DFT results

C10H6I6N2O2 (No. 2) / r²SCAN+D3(BJ) / m_h* (harmonic average over directions) 2.726 m0
C10H14MgN4O8 (No. 2) / OFR2 (remark: doubtful) / m_h* (harmonic average over directions) 6.726 m0